Calculated properties

Crystal; Symmetry; Case; experiment; Functional; Remark; Result
NiAs-type PtPb; -; +1% biaxial strain in the (10-10) plane, other dimensions held; -; DFT (PBEsol); -; "mean nearest-neighbor separation 2.803 Å; smallest first-neighbour distance of platinum 2.760 Å; distance from platinum to the furthest atom in its first coordination sphere 2.849 Å"
Au2Mg; I4/mmm, No. 139; -; -; MACE-MPA-0 (machine-learned potential); without LO-TO splitting; highest optical phonon frequency at Γ 213 cm^-1
bcc elemental iron; -; -; C12 141 GPa (α, single crystal), C44 116 GPa (α (ferrite), single crystal), ordered moment 2.2 μB (bcc, for Fe, 0 K, neutron diffraction), Poisson's ratio 0.28 (α, 293 K), longitudinal speed of sound 6 km/s (polycrystal, Armco iron, commercial purity), transverse speed of sound 3.23 km/s (293 K, isotropic solid); r2SCAN meta-GGA; -; "c12 152.2 GPa; c44 94.29 GPa; maximum site-projected spin moment 2.675 μB; Poisson's ratio νH in the Hill approximation 0.339; longitudinal sound velocity vl (polycrystalline) 5.720 km/s; aggregate shear-wave velocity VS 2.823 km/s"
PbLaAlO4; I4mm, No. 107; -; -; DFT (PBEsol); -; CBM effective mass 0.56 m_e
Ga2Al2SiO8; C2/m, No. 12; -; -; PET-MAD-S 1.6 (machine-learned potential); -; volume 10 Å3/atom
HfTi3Si4; Pmc2_1, No. 26; -; -; PW91; doubtful: it includes the strain energy of another functional's geometry; energy measured from that of the Pm ordering with an unlike-pair fraction of 30% 6.905 meV per atom
Ti4Nb3Al9; P4/mmm, No. 123; -2% biaxial strain in the (001) plane; -; DFT (PBE); -; computed band gap Eg 0.0 eV
Pb2SSe; -; two-dimensional crystal, +2% biaxial strain in its plane; -; vdW-DF-cx; -; CBM effective mass 0.16 m_e
ZrTa4C5; C2/m, No. 12; -; -; DFT-LDA; -; density of states within about 0.2 eV of the Fermi energy 0.289 states/eV per atom
TiMnCuP; I4_1/amd, No. 141; -; -; DFT (PBE); -; ΔEf -0.5 eV per atom
Mn8RuZn7Bi8; Fm-3m, No. 225; -; -; DFT (PBE); -; unit-cell parameter a 12.46 Å
cubic cadmium(II) telluride; -; -1.2% uniaxial strain along [110]; -; bond-order (force field); -; "E_strain 0.674 meV per atom; σ (uniaxial, tension positive) -0.523 GPa"
NiCuSn; P3m1; -; -; DFT (PBEsol); -; ΔEf 0.1 eV per atom
InGa4Al3N8; Cm, No. 8; +3% uniaxial strain along [001]; -; DFT (PBE); -; "distance from aluminum to the furthest atom in its first coordination sphere 1.954 Å; strain averaged over the two transverse directions -0.704 %"
dicobalt germanide; Pnma, No. 62; +2% biaxial strain in the (010) plane, other dimensions held; -; PET-OMat-S (machine-learned potential); -; "E_strain 11.15 meV per atom; average in-plane stress (σxx + σyy)/2 (tensile > 0) 7.349 GPa"
rock-salt hafnium(III) nitride; Fm-3m, No. 225; -; -; revPBE; -; "density of states within about 0.2 eV of the Fermi energy 0.318 states/eV per atom; average vF 10.52 10⁵ m/s"